First-principles data

| Crystal | Space group | Case | Functional | Remark | Result |
|---|---|---|---|---|---|
| Au3Ca4Sb | I4/mmm, No. 139 | Pt_Au (14-fold site), 1 in 12 | DFT-PBEsol | doubtful | D(E) averaged from about 0.4 eV below to about 0.4 eV above E_F 0.461 states/eV per atom |
| Pb2IrLiO6 | R3, No. 146 | Ga_Pb (site 2 of 2), 1 in 8 | AM05 | - | D(E) averaged from about 0.4 eV below to about 0.4 eV above E_F 0.386 states/eV per atom |
| Ru2Si | Pnma | - | AM05 | - | D(E) averaged from about 0.4 eV below to about 0.4 eV above E_F 0.799 states/eV per atom |
| Ag3MgCa2 | P-3m1, No. 164 | - | DFT (r2SCAN) | - | D(E) averaged from about 0.4 eV below to about 0.4 eV above E_F 0.485 states/eV per atom |
| Ir9Ti2Sc | P4/mmm, No. 123 | - | SOGGA11 | - | D(E) averaged from about 0.4 eV below to about 0.4 eV above E_F 0.838 states/eV per atom |
| NbMo2VO8 | Cmmm, No. 65 | Vac_Mo^0, 24-atom cell | DFT (r2SCAN) | not the ground state | D(E) averaged from about 0.4 eV below to about 0.4 eV above E_F 0.288 states/eV per atom; electron spin polarization in an energy window around E_F 53.16 %; total spin magnetic moment of the cell 3.998 μ_B; maximum local spin moment 1.504 μ_B |
| Al3PtTi2 | Cmmm, No. 65 | V_Al^0 (next to 4 Al, 4 Pt and 4 Ti), 36-atom cell | hybrid DFT (HSE06) | - | D(E) averaged from about 0.4 eV below to about 0.4 eV above E_F 0.414 states/eV per atom |
| Al3Ta2Hf4C3 | C2/c, No. 15 | V_Al^0 (site 1 of 2), 24-atom cell | hybrid DFT (HSE06) | - | D(E) averaged from about 0.4 eV below to about 0.4 eV above E_F 0.371 states/eV per atom |
| La2CaSi2 | P4/mbm, No. 127 | Zn_Si, 1 in 12 | r²SCAN+SOC | - | D(E) averaged from about 0.4 eV below to about 0.4 eV above E_F 0.534 states/eV per atom |
| Sc8Te | P-62m, No. 189 | V_Sc^0 (11-fold site), 27-atom cell | hybrid DFT (HSE06) | - | D(E) averaged from about 0.4 eV below to about 0.4 eV above E_F 0.722 states/eV per atom |
| TiTa6W | Pm-3 | - | SCAN+rVV10 | - | D(E) averaged from about 0.4 eV below to about 0.4 eV above E_F 0.972 states/eV per atom |
| fluorite-type In2Pt | - | Sn_Pt, 25% Sn | hybrid DFT (HSE06) | - | D(E) averaged from about 0.4 eV below to about 0.4 eV above E_F 0.269 states/eV per atom |
| Ti5NiSb3 | P63/mcm | Hf substituting for Ti (8-fold site), 1 in 20 | HSEsol | - | D(E) averaged from about 0.4 eV below to about 0.4 eV above E_F 0.446 states/eV per atom |
| Nb3Ta2HfC6 | P3m1, No. 156 | V_Ta^0 (site 2 of 2), 48-atom cell | rev-vdW-DF2 | - | D(E) averaged from about 0.4 eV below to about 0.4 eV above E_F 0.306 states/eV per atom |
| TiNb2As | P1 | - | DFT-PBEsol | doubtful: it relaxed to a cell whose proportions differ from the given one's by over 8% | D(E) averaged from about 0.4 eV below to about 0.4 eV above E_F 0.811 states/eV per atom |
| Mn3N2 | I4/mmm | Ag substituting for Mn (5-fold site), 1 in 24 | vdW-DF2 | - | D(E) averaged from about 0.4 eV below to about 0.4 eV above E_F 0.672 states/eV per atom; electron spin polarization in an energy window around E_F 5.12 %; total spin magnetic moment of the cell 3.013 μ_B; maximum local spin moment 2.709 μ_B |
| Ni2PdPtSi2 | P4mm, No. 99 | Al_Ni, 1 in 8 | r²SCAN+rVV10 | - | D(E) averaged from about 0.4 eV below to about 0.4 eV above E_F 0.341 states/eV per atom |
| AlRhY4 | F-43m, No. 216 | Tl_Al, 1 in 4 | hybrid DFT (HSE06) | - | D(E) averaged from about 0.4 eV below to about 0.4 eV above E_F 0.600 states/eV per atom |
| Ni6PtMn2 | C2/m, No. 12 | - | DFT-PBEsol | - | D(E) averaged from about 0.4 eV below to about 0.4 eV above E_F 1.392 states/eV per atom; electron spin polarization in an energy window around E_F -3.45 %; maximum local spin moment 3.081 μ_B |
| Pt2Sc3Mg | Pmc21, No. 26 | V_Pt^0 (next to 4 Mg and 5 Sc), 24-atom cell | HSE03 | - | D(E) averaged from about 0.4 eV below to about 0.4 eV above E_F 0.740 states/eV per atom |
| TaCuGa2 | P4/mmm | Mo substituting for Ta, 1 in 8 | DFT-PBEsol | - | D(E) averaged from about 0.4 eV below to about 0.4 eV above E_F 0.301 states/eV per atom |
| LaIrPdSb2 | Cmme | Pb substituting for Sb (4-fold site), 1 in 12 | optB88-vdW | - | D(E) averaged from about 0.4 eV below to about 0.4 eV above E_F 0.470 states/eV per atom |
| Sr3Cu2O5 | Immm | N substituting for O (site 2 of 3), 1 in 25 | hybrid DFT (HSE06) | - | D(E) averaged from about 0.4 eV below to about 0.4 eV above E_F 0.126 states/eV per atom |
| WP2 | Cmc21, No. 36 | Pb_W, 1 in 12 | DFT (r2SCAN) | - | D(E) averaged from about 0.4 eV below to about 0.4 eV above E_F 0.256 states/eV per atom |
| TaHf2Se3Te3 | Cm, No. 8 | - | HSE06+D3(BJ) | - | D(E) averaged from about 0.4 eV below to about 0.4 eV above E_F 0.306 states/eV per atom |
| Al4Ni2PtRu | P4mm, No. 99 | V_Pt^0, 32-atom cell | hybrid DFT (HSE06) | - | D(E) averaged from about 0.4 eV below to about 0.4 eV above E_F 0.277 states/eV per atom |
| Co3Se4 | I41/amd, No. 141 | Sb_Se, 1 in 16 | DFT (r2SCAN) | - | D(E) averaged from about 0.4 eV below to about 0.4 eV above E_F 0.728 states/eV per atom |
| InGa2B2Sb5 | Cm | neutral Cu interstitial, 30-atom cell | hybrid DFT (HSE06) | - | D(E) averaged from about 0.4 eV below to about 0.4 eV above E_F 0.140 states/eV per atom |
| Al3Co3Ti2 | P4mm, No. 99 | - | HISS | - | D(E) averaged from about 0.4 eV below to about 0.4 eV above E_F 0.364 states/eV per atom |
| V | Im-3m | Pt substituting for V, 3.12% Pt | vdW-DF3-opt1 | - | D(E) averaged from about 0.4 eV below to about 0.4 eV above E_F 1.449 states/eV per atom |
| AgAu5In4Sb4 | P-1 | - | DFT-PBEsol | - | D(E) averaged from about 0.4 eV below to about 0.4 eV above E_F 0.380 states/eV per atom |
| Al16Ir7Ti6 | Fm-3m, No. 225 | Mn_Ir (site 1 of 2), 1 in 7 | vdW-DF-cx | - | D(E) averaged from about 0.4 eV below to about 0.4 eV above E_F 0.588 states/eV per atom; electron spin polarization in an energy window around E_F -6.08 %; total spin magnetic moment of the cell 2.207 μ_B; maximum local spin moment 1.728 μ_B |